First-principles data

Q: What does r2SCAN+rVV10 give for layered hexagonal (held flat) Ga0.75Sc0.25N with compensating vacancies on 2.08% of the cation sites and compensating vacancies on 2.08% of the N sites (stress-free, Ga35Sc12N47 SQS supercell, one configuration) (remark: not checked against measurements)?
A: The energy above the wurtzite phase is 245.8 meV per formula unit.

Q: What does CCSD(T)//ωB97X-D3(BJ) give for the gas-phase ion-pair formation e⁻ + BOF → BF⁺ + O⁻ + e⁻ (remark: not checked against measurements)?
A: The thermodynamic threshold energy at 0 K is 17.00 eV.

Q: What does dielectric-dependent r2SCAN hybrid on r2SCAN geometries give for interstitial C at the Lomer edge dislocation in Si in Fd-3m, no. 227 (Burgers vector 1/2⟨110⟩, line along ⟨110⟩, glide plane (001), core structure: 5/7 ring, one defect per 15.4 Å of line) (remark: the same calculation in r2SCAN missed its lab check; the crystal between the cell's cores is strongly sheared)?
A: The defect–dislocation binding energy for q = 0, positive for attraction is 1.82 eV.

Q: What does r2SCAN+rVV10 give for bis(dimethylamino)dimethylsilane adsorbed on bare tungsten(110) (slab cell with a surface area of 1.13 nm²)?
A: The molecular adsorption energy (negative if bound) is -1.95 eV.